With r²SCAN with a full core hole, we obtain for an O atom (neighbours Ga at 1.86 Å (which has 4 O), Zn at 1.92 Å (4 O), In at 2.09 Å (6 O)) in amorphous 1:1:4 indium-gallium-zinc oxide (defect-free, quenched sample 5, 1 eV broadening, energy scale calibrated to ZnO's measured peak) (remark: such values missed their lab check; a learned potential made the glass) an onset of the O K-edge absorption (where the cross-section reaches 0.25 Mb) of 532.15 eV, a centroid of the O K-edge absorption (over 528 to 548 eV) of 538.38 eV, a peak energy of the O K-edge absorption (1st of 2 peaks) of 534.3 eV and a peak energy of the O K-edge absorption (2nd of 2 peaks) of 537.1 eV.
Calculations on the band of the bend of OH bonded to Ga and In (the lower in wavenumber of 2 such; one mode per cell) at the reacting site before the step O-H* + O-MoO2Cl* → (O)2MoO2* + HCl (earlier: MoO2Cl2 binds at O-H and loses Cl as HCl) on a-InGaZnO4 (6.9 OH/nm²) (1.2 nm² cell) with DFT-PBEsol (remark: not checked against measurements; one small patch, and a learned potential made the glass; rough, from few k-points) yield an infrared intensity (per cell, summed over both in-plane directions) of 47 km/mol.
Calculations on P migration toward the Si-terminated (011) face of PtSi from below (axes b < a < c, 1.3 P atoms/nm², from its most stable site 2.37 to 4.73 Å deep to that up to 2.37 Å deep) with RPBE on rescaled rev-vdW-DF2 geometries (remark: not checked against measurements; metastable, as a structure with a displaced host atom lies lower; the saddle leads to a state with a displaced host atom; not the effective barrier, as the route passes a lower minimum that would trap the atom) yield an energy of the saddle point relative to the starting site (without zero-point energy) of 1.06 eV.
Calculations on the reaction Sn-O + H2O → Sn-OH + H-O of one molecule with one Sn-O bond in amorphous ZnSnO3 (at one 2.15 Å bond picked for a low transition state, with the attacked Sn bonded to 6 O, and the leaving O to 2 Sn and 1 Zn at angles of 102° and 103° to the bond) with r²SCAN+rVV10 (remark: not checked against measurements; a learned potential made the glass; other bonds change too; the search is unsure in glasses with a metal) yield an energy of the molecule beside the bond before it reacts (relative to the free gas and the empty glass) of -0.52 eV.
Calculations on the reaction Ir(EtCp)(cod)* → Ir(cyclo[C(CHCH3)CHCHCHCH])(cod)* + H* on Ir(211) precovered with 5.5 H per nm² (1.82 nm² cell, cod: 1,5-cyclooctadiene) with rev-vdW-DF2 (remark: this method missed its lab check on clean surfaces' barriers; any barrier to entering the layer is left out) yield an energy of the transition state relative to the gas-phase reactant of -2.28 eV.
With r²SCAN+rVV10, we obtain for Ti-for-Ni substitution at the NiAl(110)‖bilayer-graphene coincidence interface (one solute atom per 1.04 nm², matched at 9:20 surface cells, rotated by 30°, graphene strained by 0.8% and -1.2%) (remark: not checked against measurements; an idealized interface, with no sites tried inside the graphene) a free-surface segregation energy from a substitutional site in bulk NiAl (negative if bound) (solute on the NiAl fracture surface) of -1.02 eV.
With DD-RSH-CAM, we obtain for a magnesium-for-carbon substitution in Si2CN4 (silicon carbodiimide nitride) in Aea2 (remark: the carriers may be the host's own; a charge may not be stable) a transition level above valence band (+4/+3) of 1.21 eV and a transition level below conduction band (+4/+3) of 6.25 eV.
Calculations on the reaction Al* + F* + SiBr4(g) → AlBr* + SiFBr3(g) at a top Al atom (originally bonded to 6 F) on six-coordinate site of α-AlF3(01-12) (1.92 nm² cell) with r²SCAN+rVV10 (remark: not checked against measurements) yield a reaction energy of the ligand's uptake of -0.17 eV.
Calculations on a C atom (in C8H13Pt; bonded to 3 H and Pt, and to 2 Ta of the surface) of reacted Pt(MeCp)Me3 (split into C8H13Pt (on Ta) and CH3 (on Ta)) on clean Ta(110) surface (coverage 0.81 per nm²) with r²SCAN ΔSCF on r²SCAN+rVV10 geometries (remark: not checked against measurements; other products may be lower) yield a core-level C 1s binding-energy shift (relative to C bonded to 3 H and Pt in gaseous Pt(MeCp)Me3, after adding the adsorbate-free surface's work function) of -0.39 eV, an initial-state part of the C 1s shift (relative to C bonded to 3 H and Pt in gaseous Pt(MeCp)Me3, after adding the adsorbate-free surface's work function) of 2.41 eV and a final-state (screening) part of the C 1s shift (relative to C bonded to 3 H and Pt in gaseous Pt(MeCp)Me3, after adding the adsorbate-free surface's work function) of -2.80 eV.
Calculations on a free-standing (001) film of 6 cation layers cut from monoclinic (P21/c) Hf0.5Zr0.5O2 (Hf and Zr in alternate planes, 2×1 cell, bare, doped with 1 Ti for Hf per 53 Å² cell, dopants in the second cation layer at the face with the lower vacuum level before doping) with r²SCAN+rVV10 (remark: not checked against measurements) yield a mean effective coordination number of Ti of 4.9, a mean bond length of Ti of 1.938 Å, a mean Bader charge of Ti of 2.33 e and a mean change in the bond vectors far from the dopants of 0.01 Å.
With DFT-HSE06, we obtain for C on Si's site next to Ge on Si's site in alpha-quartz SiO2 in P3221 (in its lowest form at each charge) (remark: the supercell may bias an open shell's anisotropy; not checked against measurements) a change in formation energy at a hydrostatic volume change of -1.5% (charge +1, Fermi level at the valence band top) of -47 meV, a change in formation energy at a hydrostatic volume change of +1.5% (charge +1, Fermi level at the valence band top) of 53 meV, a change in formation energy at -2% biaxial strain in the (001) plane (charge +1, Fermi level at the valence band top) of -132 meV, a change in formation energy at +2% biaxial strain in the (001) plane (charge +1, Fermi level at the valence band top) of 150 meV, a change in formation energy at -1% strain under uniaxial stress along [100] in the most favourable orientation (charge +1, Fermi level at the valence band top) of -75 meV and a change in formation energy at +1% strain under uniaxial stress along [100] in the most favourable orientation (charge +1, Fermi level at the valence band top) of 20 meV.
With LAK with a full core hole on r²SCAN geometries, we obtain for an O atom (neighbours Ga at 1.86 Å (which has 4 O), Ga at 1.92 Å (5 O), In at 2.05 Å (5 O)) in amorphous indium gallium oxide with an atomic In:Ga ratio of 1:5 (defect-free, quenched sample 1, 1 eV broadening, energy scale calibrated to ZnO's measured peak) (remark: not checked against measurements; a learned potential made the glass) a peak cross-section of the O K-edge absorption (1st of 4 peaks) of 0.81 Mb, a peak cross-section of the O K-edge absorption (2nd of 4 peaks) of 0.83 Mb, a peak cross-section of the O K-edge absorption (3rd of 4 peaks) of 0.83 Mb and a peak cross-section of the O K-edge absorption (4th of 4 peaks) of 0.46 Mb.
With DFT (LDA), we obtain for perovskite-type SrZrO3 incorporating 1 Ga on the Zr sublattice and 1 H in the interstices per 8 formula units (lowest arrangement found, stress-free, space group P1, pseudocubic axes a ≤ b ≤ c) (remark: not checked against measurements) a lattice constant a of 4.030 Å, a lattice constant b of 4.038 Å, a lattice constant c of 4.051 Å, a volume per formula unit of 65.92 Å³, a mean bond angle at the anions that join octahedra of 154.8 degrees and a largest deviation of a cell angle from 90° of 0.7 degrees.
Calculations on Pt2Si (diplatinum silicide) in I4/mmm (in tension along [001], other stresses relaxed) with DFT-r2SCAN (remark: past the first instability in r2SCAN) yield a distance between the Pt-Pt neighbours that the load stretches most (at 47.5% tensile strain) of 4.395 Å.
Calculations on a C atom (bonded to 2 H, N and C; one of 6 alike) of intact adsorbed Ta(NtBu)(NEt2)3 on bare Si(100), with buckled dimers (p(2×2)) (coverage 0.42 per nm²) with r²SCAN ΔSCF on r²SCAN+rVV10 geometries (remark: its lab check passed, but had no case like this; at best metastable, as a reacted form is lower) yield a core-level C 1s binding energy (from the vacuum level of the adsorbate-free surface, calibrated to one measured line) of 290.55 eV.
Calculations on one H2O molecule in a-TiSi2O6 (at one cell's lowest site, centred 2.28 Å from the nearest atom of the undisturbed glass, closest contact H to O 1.63 Å, at rest) with r²SCAN+rVV10 (remark: a learned potential made the glass; bonds of the glass change) yield a harmonic wavenumber of the guest with the glass held still (highest mode) of 3530 cm-1, a harmonic wavenumber of the guest with the glass held still (2nd highest mode) of 3160 cm-1, a harmonic wavenumber of the guest with the glass held still (3rd highest mode) of 1620 cm-1, a harmonic wavenumber of the guest with the glass held still (4th highest mode) of 880 cm-1, a harmonic wavenumber of the guest with the glass held still (5th highest mode) of 790 cm-1 and a harmonic wavenumber of the guest with the glass held still (6th highest mode) of 570 cm-1.
With harmonic transition-state theory on r²SCAN+rVV10//rev-vdW-DF2, we obtain for SiH3N(C(CH3)(NCH(CH3)2))(CH(CH3)2)* decomposition to SiH3* and iPr-amd* on NiSi(111) with Ni/Si termination (iPr-amd: N,N'-diisopropylacetamidinate) (remark: the same calculation in rev-vdW-DF2 missed its lab check on barriers; a lower, chelated state may have been missed) a log10 of the forward rate constant in s⁻¹ (200 °C) of 4.7, a log10 of the forward rate constant in s⁻¹ (300 °C) of 6.1 and a log10 of the forward rate constant in s⁻¹ (400 °C) of 7.0.
With transition-state theory on PBEsol with r²SCAN+rVV10's prefactor, we obtain for a stepped Mo(110) surface with a single Nb adatom at a close-packed step (remark: the same calculation in r2SCAN+rVV10 missed its lab check on barriers; the prefactor is assumed, and may be tenfold off) a rate per path of descending the step by exchange (25 °C) of 22 s⁻¹, a rate per path of descending the step by exchange (100 °C) of 3400 s⁻¹, a rate per path of descending the step by exchange (250 °C) of 1.1e+06 s⁻¹ and a rate per path of descending the step by exchange (400 °C) of 2.6e+07 s⁻¹.
Calculations on the reaction CH3CH2CH2* → CH3CHCH2* + H* on Al-terminated NiAl(100) with r²SCAN+rVV10//rev-vdW-DF2 (remark: not checked against measurements) yield a reaction energy (each species adsorbed separately) of -0.35 eV.
Calculations on a defect pair of a hafnium-for-aluminum substitution and a beryllium-for-aluminum substitution in wurtzite aluminium nitride in P6_3mc (charge -1, spin 1/2, about C1 symmetry, nucleus: Al with 4 N at 1.87 to 1.90 Å, 3.35 Å from the atom with the most spin) with DFT-HSE06 (remark: the isotropic part lacks core polarization) yield a principal ²⁷Al hyperfine value (smallest in size) of 39.1 MHz, a principal ²⁷Al hyperfine value (middle in size) of 39.2 MHz and a principal ²⁷Al hyperfine value (largest in size) of 45.4 MHz.
Calculations on an extra titanium atom in porous organosilicate glass (SiCOH) with a 2:3 methyl-to-Si ratio (charge 0, mean over cells' lowest sites) with DFT-r2SCAN (remark: this method missed its lab check; the glass is a bond-switching model) yield a distance from Ti to its nearest atom of 1.89 Å.
With DFT-HSE06, we obtain for a zinc vacancy in zinc-blende ZnS (net spin 1 μB at charge +1 and 0 μB at charge 0) (remark: from an extrapolated curve; such values missed their lab check) a relaxation energy (charge +1, from the geometry of charge 0) of 0.29 eV and a Huang Rhys factor (charge +1, from the geometry of charge 0) of 17.
Calculations on C on Si's site next to a vacancy of Si in 4H-SiC in P63mc (on the hexagonal site of Si and the quasi-cubic site of Si, net spin 2 μB at charge -2 and 1 μB at charge -3) with DFT-HSE06 (remark: the spin is unsure; such barriers missed their lab check, and real ones can be far lower) yield a Marcus capture barrier (electron capture at charge -2) of 0.00 eV.
With DFT-HSE06, we obtain for C_Hf point defect close to the interface of amorphous HfO2 on amorphous SiO2 (0.1 Å into the amorphous SiO2 from interface 2, at a site bonded to 7 O) (remark: one site in one model; includes a wider rearrangement of the stack; not converged with the cell's size; this method missed its lab check) a transition level above valence band of amorphous HfO2 (0/-2) of 3.73 eV, a transition level below conduction band of amorphous HfO2 (0/-2) of 1.82 eV, a transition level above valence band of amorphous SiO2 (0/-2) of 4.20 eV, a transition level below conduction band of amorphous SiO2 (0/-2) of 3.28 eV, a transition level above valence band of amorphous HfO2 (-2/-4) of 4.75 eV and a transition level below conduction band of amorphous HfO2 (-2/-4) of 0.80 eV.